DFT results

At the a collision-limit estimate on ωB97M(2)//PBE0-D3(BJ) level, the gas-phase reaction GeCl3(iPr-amd) → GeCl3 + iPr-amd (iPr-amd: N,N'-diisopropylacetamidinato) (remark: not checked against measurements) shows a log10 of an upper bound on the high-pressure rate constant in s⁻¹ at 200 °C of -16.1, a log10 of an upper bound on the high-pressure rate constant in s⁻¹ at 300 °C of -9.6 and a log10 of an upper bound on the high-pressure rate constant in s⁻¹ at 400 °C of -5.1.
According to a collision-limit estimate on PBE0-D3(BJ), the gas-phase reaction W(NtBu)2(NEt2)2 → W(NtBu)2(NEt2) + NEt2 (remark: not checked against measurements) has a log10 of an upper bound on the high-pressure rate constant in s⁻¹ at 200 °C of -17.3, a log10 of an upper bound on the high-pressure rate constant in s⁻¹ at 300 °C of -10.6 and a log10 of an upper bound on the high-pressure rate constant in s⁻¹ at 400 °C of -5.9.
According to a collision-limit estimate on PBE0-D3(BJ), the gas-phase reaction CHBr3 → CHBr2 + Br (remark: not checked against measurements) has a log10 of an upper bound on the high-pressure rate constant in s⁻¹ at 200 °C of -9.1, a log10 of an upper bound on the high-pressure rate constant in s⁻¹ at 300 °C of -4.5 and a log10 of an upper bound on the high-pressure rate constant in s⁻¹ at 400 °C of -1.2.
According to a collision-limit estimate on ωB97M-V//PBE0-D3(BJ), the gas-phase reaction Al(allyl)Cl2 → AlCl2 + allyl (remark: not checked against measurements) has a log10 of an upper bound on the high-pressure rate constant in s⁻¹ at 200 °C of -13.1, a log10 of an upper bound on the high-pressure rate constant in s⁻¹ at 300 °C of -7.5 and a log10 of an upper bound on the high-pressure rate constant in s⁻¹ at 400 °C of -3.7.
At the a collision-limit estimate on ωB97M-V//PBE0-D3(BJ) level, the gas-phase reaction YCp3(PH3) → YCp3 + PH3 (remark: not checked against measurements) shows a log10 of an upper bound on the high-pressure rate constant in s⁻¹ at 200 °C of 12.4.
According to a collision-limit estimate on r2SCAN-D4//PBE0-D3(BJ), the gas-phase reaction Sn(tBu)(NMe2)3 → Sn(tBu)(NMe2)2 + NMe2 (remark: not checked against measurements) has a log10 of an upper bound on the high-pressure rate constant in s⁻¹ at 200 °C of -1.2, a log10 of an upper bound on the high-pressure rate constant in s⁻¹ at 300 °C of 2.6 and a log10 of an upper bound on the high-pressure rate constant in s⁻¹ at 400 °C of 5.3.
According to a collision-limit estimate on ωB97M(2)//PBE0-D3(BJ), the gas-phase reaction SbCl3(NMe3) → SbCl3 + NMe3 (remark: not checked against measurements) has a log10 of an upper bound on the high-pressure rate constant in s⁻¹ at 200 °C of 11.4 and a log10 of an upper bound on the high-pressure rate constant in s⁻¹ at 300 °C of 12.6.
According to a collision-limit estimate on ωB97M(2)//PBE0-D3(BJ), the gas-phase reaction Si(NCO)4 → Si(NCO)3 + NCO (remark: not checked against measurements) has a log10 of an upper bound on the high-pressure rate constant in s⁻¹ at 200 °C of -38.6, a log10 of an upper bound on the high-pressure rate constant in s⁻¹ at 300 °C of -28.5 and a log10 of an upper bound on the high-pressure rate constant in s⁻¹ at 400 °C of -21.3.
According to a collision-limit estimate on PBE0-D3(BJ), the gas-phase reaction B(nPr)3 → B(nPr)2 + nPr (remark: not checked against measurements) has a log10 of an upper bound on the high-pressure rate constant in s⁻¹ at 200 °C of -23.3, a log10 of an upper bound on the high-pressure rate constant in s⁻¹ at 300 °C of -15.6 and a log10 of an upper bound on the high-pressure rate constant in s⁻¹ at 400 °C of -10.2.
At the a collision-limit estimate on PBE0-D3(BJ) level, the gas-phase reaction SiHMe3 → SiHMe2 + Me (remark: not checked against measurements) shows a log10 of an upper bound on the high-pressure rate constant in s⁻¹ at 200 °C of -21.7, a log10 of an upper bound on the high-pressure rate constant in s⁻¹ at 300 °C of -14.6 and a log10 of an upper bound on the high-pressure rate constant in s⁻¹ at 400 °C of -9.7.
According to a collision-limit estimate on ωB97M-V//PBE0-D3(BJ), the gas-phase reaction HfCp2(OtBu)2 → HfCp2(OtBu) + OtBu (remark: not checked against measurements) has a log10 of an upper bound on the high-pressure rate constant in s⁻¹ at 200 °C of -26.3, a log10 of an upper bound on the high-pressure rate constant in s⁻¹ at 300 °C of -18.0 and a log10 of an upper bound on the high-pressure rate constant in s⁻¹ at 400 °C of -12.3.
At the a collision-limit estimate on PBE0-D3(BJ) level, the gas-phase reaction Ti(SiH3)Cl3 → TiCl3 + SiH3 (remark: not checked against measurements) shows a log10 of an upper bound on the high-pressure rate constant in s⁻¹ at 200 °C of 0.7, a log10 of an upper bound on the high-pressure rate constant in s⁻¹ at 300 °C of 3.7 and a log10 of an upper bound on the high-pressure rate constant in s⁻¹ at 400 °C of 5.8.
According to a collision-limit estimate on PBE0-D3(BJ), the gas-phase reaction AlH3(C2H4) → AlH3 + C2H4 (remark: not checked against measurements) has a log10 of an upper bound on the high-pressure rate constant in s⁻¹ at 200 °C of 10.5, a log10 of an upper bound on the high-pressure rate constant in s⁻¹ at 300 °C of 11.5 and a log10 of an upper bound on the high-pressure rate constant in s⁻¹ at 400 °C of 12.1.
According to a collision-limit estimate on r2SCAN-D4//PBE0-D3(BJ), the gas-phase reaction [Ti(SMe)4]2 → 2 Ti(SMe)4 (remark: not checked against measurements) has a log10 of an upper bound on the high-pressure rate constant in s⁻¹ at 200 °C of 10.4 and a log10 of an upper bound on the high-pressure rate constant in s⁻¹ at 300 °C of 12.2.
At the a collision-limit estimate on PBE0-D3(BJ) level, the gas-phase reaction Ga(NMe2)(OiPr)2 → Ga(OiPr)2 + NMe2 (remark: not checked against measurements) shows a log10 of an upper bound on the high-pressure rate constant in s⁻¹ at 200 °C of -12.1, a log10 of an upper bound on the high-pressure rate constant in s⁻¹ at 300 °C of -6.6 and a log10 of an upper bound on the high-pressure rate constant in s⁻¹ at 400 °C of -2.8.
At the a collision-limit estimate on ωB97M(2)//PBE0-D3(BJ) level, the gas-phase reaction ScFCl2 → ScCl2 + F (remark: not checked against measurements) shows a log10 of an upper bound on the high-pressure rate constant in s⁻¹ at 200 °C of -54.7, a log10 of an upper bound on the high-pressure rate constant in s⁻¹ at 300 °C of -42.2 and a log10 of an upper bound on the high-pressure rate constant in s⁻¹ at 400 °C of -33.4.